atomic H adsorbed on Ru(0001) precovered with 9.8 O per nm² (1.02 nm² cell) was studied in rev-vdW-DF2 (remark: this method missed its lab check on clean surfaces), where its formation energy with H2(g) as the reference state equals -0.20 eV and its change in adsorbate binding energy from the clean surface (positive = weakened, negative = strengthened) equals 0.42 eV.
Within HSE06 hybrid DFT, interstitial Cl in amorphous InGaZnO4 (cooled at 3 K/ps) (at a site where it rests at charge -1 as a chloride ion, with Cl bonded to Ga at 2.47 Å, In at 2.55 Å, Zn at 2.75 Å, Fermi level at the conduction band minimum, against ½Cl2) (remark: a learned potential made the glass; not checked against measurements; one site in one model; includes a lasting rearrangement of the glass) is found to have a defect formation energy E^f[X^q] for q = -1 of -0.65 eV.
a vacancy on the bcc Mo(310) surface (larger periodic cell containing 156 sites, ideal bulk-truncated surface) was studied in RPBE (remark: not checked against measurements), where its formation energy E_f, bulk reference equals 0.22 eV.
Within optB88-vdW//rev-vdW-DF2, NH2NH/β-Mo2N(001) (mixed Mo/N termination) (remark: the same calculation in rev-vdW-DF2 missed its lab check) is found to have a formation energy relative to NH3(g) and H2(g) of -0.13 eV.
Ti(N(CH3)2)Cl adsorbed on Si-terminated C54-TiSi2(111) was studied in RPBE//rev-vdW-DF2 (remark: the same calculation in rev-vdW-DF2 missed its lab check), where its formation energy (reference states: Ti(s), CH4(g), NH3(g), HCl(g), H2(g)) equals -0.13 eV.
Within rev-vdW-DF2, Al/Co-terminated CoAl(110) with adsorbed CCNC (remark: this method missed its lab check) is found to have an E_form (ref. CH4(g), NH3(g), H2(g)) of 5.61 eV.
Within RPBE//rev-vdW-DF2, CH3N(CH)CH2 adsorbed on Cu(111) (remark: the same calculation in rev-vdW-DF2 missed its lab check) is found to have an E_form (ref. CH4(g), NH3(g), H2(g)) of 5.57 eV.
CH3CH/Pt(111) was studied in rev-vdW-DF2 (remark: this method missed its lab check), where its formation energy relative to CH4(g) and H2(g) equals 1.14 eV.
H_i point defect near the interface of a-HfO2 on a-InGaZnO4 (1.7 Å into the amorphous HfO2 from interface 1, bonded to 1 O at charge +1, bonded to 1 O at charge -1, Fermi level at the VBM of amorphous InGaZnO4, against H2 molecules) was studied in r2SCAN meta-GGA (remark: one site in one model; not checked against measurements), where its E^f (q = +1) equals -3.12 eV.
interstitial F in amorphous In-Ga-Zn oxide (In:Ga:Zn = 1:1:4) (at a site where it rests at charge -1 as a fluoride ion, with F bonded to Zn at 2.07 Å, In at 2.16 Å, Zn at 2.48 Å, Fermi level at the conduction band minimum, against ½F2) was studied in DD-PBE0 (remark: a learned potential made the glass; not checked against measurements; one site in one model), where its defect formation energy E^f[X^q] for q = -1 equals -3.84 eV.
Ni(CH2CHCH2)/Ni(111) was studied in optB88-vdW//rev-vdW-DF2 (remark: the same calculation in rev-vdW-DF2 missed its lab check), where its formation energy with Ni(s), CH4(g) and H2(g) as reference states equals 2.98 eV.
F_O in amorphous In-Ga-Zn-O (In:Ga:Zn = 2:1:2) (O site, pre-defect bonds 1.82/1.85 Å to Ga and 1.98 Å to Zn, EF = EC, vs. ½F2 and ½O2) was studied in HISS (remark: a learned potential made the glass; not checked against measurements; one site in one model), where its defect formation energy E^f[X^q] for q = +1 equals -0.45 eV.
Ta(CH3O)4N adsorbed on the nitrogen-terminated (10-11) face of epsilon-phase TaN was studied in r²SCAN+rVV10//rev-vdW-DF2 (remark: the same calculation in rev-vdW-DF2 missed its lab check), where its formation energy (reference states: Ta(s), CH4(g), H2O(g), NH3(g), H2(g)) equals -3.52 eV.
N_O in amorphous In-Ga-Zn-O (In:Ga:Zn = 1:3:2) (O site originally coordinated by Ga (1.84 Å), Zn (1.89 Å) and In (2.16 Å), EF at the CBM, referenced to ½N2 and ½O2) was studied in HSE06 hybrid DFT (remark: a learned potential made the glass; not checked against measurements, and a related check on crystals missed; a single hole may be bound too weakly; one site in one model; may include the glass's own relaxation), where its defect formation energy E^f[X^q] for q = 0 equals 4.47 eV.
an O vacancy holding one H in amorphous In-Ga oxide (In:Ga = 1:5) (average over sites, Fermi energy at the conduction band bottom, with respect to ½O2 and ½H2) was studied in HISS (remark: a learned potential made the glass; not checked against measurements; some of its traps are shallow in r2SCAN, and may ionise in a larger cell), where its defect formation energy E^f[X^q] for q = -1 equals 4.49 eV.
Within r²SCAN+rVV10//rev-vdW-DF2, CH3N(C)CH3/Co(0001) (remark: the same calculation in rev-vdW-DF2 missed its lab check) is found to have an E_form (ref. CH4(g), NH3(g), H2(g)) of 3.01 eV.
Within r2SCAN meta-GGA, O at an interstitial site in amorphous In-Zn oxide (In:Zn = 1:2 at. ratio) (at a site where it rests at charge 0 as a peroxide ion, with O bonded to Zn at 2.04 Å, Zn at 2.05 Å, Zn at 2.11 Å, and O bonded to Zn at 2.01 Å, Zn at 2.02 Å, Fermi level at the conduction band minimum, against ½O2) (remark: a learned potential made the glass; not checked against measurements, and a related check on crystals missed; a single hole may be bound too weakly; one site in one model) is found to have a defect formation energy E^f[X^q] for q = -1 of 0.28 eV.
Within r2SCAN meta-GGA, oxygen vacancy near the a-Al2O3/a-InGaZn4O7 interface (interface 2, depth 3.8 Å into a-InGaZn4O7, CN(Ga) = 1, CN(In) = 1, CN(Zn) = 1, Fermi energy at the a-InGaZn4O7 VBM, molecular O2 as reference) (remark: one site in one model; not checked against measurements) is found to have an E^f (q = +1) of 3.48 eV and an E^f (q = 0) of 4.10 eV.
Within HSE06 (relaxed in HSE06), Cl-doped amorphous In-Zn-O (one Cl_O, In:Zn = 2:1) (O site originally coordinated by two Zn (2.07, 2.10 Å) and two In (2.17, 2.32 Å), Fermi level at the CBM, relative to ½Cl2 and ½O2) (remark: a learned potential made the glass; not checked against measurements; one site in one model) is found to have a defect formation energy E^f[X^q] for q = +1 of 0.51 eV.
Within r²SCAN+rVV10//rev-vdW-DF2, RhH(PF3)3/Rh(111) (remark: the same calculation in rev-vdW-DF2 missed its lab check; the slab's lower magnetic state isn't used) is found to have an E_f (vs. Rh(s), HF(g), PH3(g), H2(g)) of -9.18 eV.
the homoepitaxial Ir adatom on fcc Ir(110) (surface reconstruction not considered) was studied in GGA-PBEsol (remark: not checked against measurements), where its formation energy E_f, bulk reference equals 0.71 eV.
Within DD-PBE0, N-doped amorphous In-Ga-O (one N_O, In:Ga = 1:2) (O site with d(O–Ga) = 1.82 Å and d(O–In) = 2.10, 2.21 Å in the defect-free cell, εF at CBM, μ = ½E(N2) and ½E(O2)) (remark: a learned potential made the glass; not checked against measurements, and a related check on crystals missed; one site in one model) is found to have a defect formation energy E^f[X^q] for q = +1 of 6.57 eV and a defect formation energy E^f[X^q] for q = -1 of 3.28 eV.
Within RPBE//rev-vdW-DF2, atomic Al adsorbed on Al-terminated Al3Ti(110) (remark: the same calculation in rev-vdW-DF2 missed its lab check) is found to have a formation energy referenced to solid Al of 0.03 eV.
SiCH3 surface species on a Mo3Si(110) slab with silicon termination was studied in optB88-vdW//rev-vdW-DF2 (remark: the same calculation in rev-vdW-DF2 missed its lab check), where its E_form (ref. CH4(g), SiH4(g), H2(g)) equals -0.41 eV.
CFCCHC(CF2)O adsorbed on Al-terminated θ-CuAl2(001) was studied in optB88-vdW//rev-vdW-DF2 (remark: the same calculation in rev-vdW-DF2 missed its lab check), where its formation energy relative to H2O(g), CH4(g), HF(g) and H2(g) equals 6.75 eV.
Within optB88-vdW//rev-vdW-DF2, surface-bound CHCHCHCHCHC on silicon-terminated tetragonal MoSi2(112) (remark: the same calculation in rev-vdW-DF2 missed its lab check) is found to have a formation energy relative to CH4(g) and H2(g) of 6.30 eV.
an O2_i molecule in a-In-Ga-Zn-O at an In:Ga:Zn atomic ratio of 3:1:1 (cavity-adjacent site, triplet η¹-O2 on In when q = 0, r(In–O) = 2.59 Å, terminal O not metal-coordinated, EC − EF = 0, relative to O2(g)) was studied in DD-PBE0 (remark: a learned potential made the glass; not checked against measurements, and a related check on crystals missed; without dispersion; one site in one model), where its defect formation energy E^f[X^q] for q = 0 equals 1.22 eV.
Within HISS, interstitial O in amorphous In-Zn oxide (In:Zn = 1:1) (at a site where it rests at charge 0 as a peroxide ion, with O bonded to Zn at 2.16 Å, In at 2.18 Å, In at 2.30 Å, and O bonded to Zn at 2.16 Å, In at 2.16 Å, In at 2.39 Å, Fermi level at the conduction band minimum, against ½O2) (remark: a learned potential made the glass; not checked against measurements, and a related check on crystals missed; one site in one model) is found to have a defect formation energy E^f[X^q] for q = 0 of 0.87 eV and a defect formation energy E^f[X^q] for q = -2 of -1.32 eV.
AlH(N(CH3)3) adsorbed on Al/Ni-terminated NiAl(110) was studied in optB88-vdW//rev-vdW-DF2 (remark: the same calculation in rev-vdW-DF2 missed its lab check), where its E_f (vs. Al(s), CH4(g), NH3(g), H2(g)) equals 0.99 eV.
Within HSE06 hybrid DFT, a water molecule taken up intact or as two OH groups by an amorphous oxide of indium, gallium and zinc in the atomic ratio 3:1:2 (at a site beside a void where it rests at charge 0 as two hydroxyls, with O bonded to Zn at 2.05 Å, In at 2.23 Å, In at 2.36 Å, and O bonded to In at 2.07 Å, In at 2.15 Å, Fermi level at the conduction band minimum, against water vapour) (remark: a learned potential made the glass; not checked against measurements, and a related check on crystals missed; without dispersion; one site in one model) is found to have a defect formation energy E^f[X^q] for q = 0 of -0.56 eV.
Within HISS, H_i point defect near the interface of a-HfO2 on a-Al2O3 (site in a-Al2O3 at 1.4 Å from interface no. 2, bound to 1 O in the +1 state and to 2 Hf in the -1 state, Fermi energy at the a-HfO2 valence band edge, vs. H2 molecules) (remark: one site in one model; the H stays a proton, with its electrons on the stack's own atoms; not checked against measurements) is found to have an E^f (q = 0) of 1.84 eV.
Within RPBE//rev-vdW-DF2, Co/Si-terminated CoSi(100) with adsorbed Co(CO) (remark: the same calculation in rev-vdW-DF2 missed its lab check) is found to have an E_f (vs. Co(s), CH4(g), H2O(g), H2(g)) of 1.96 eV.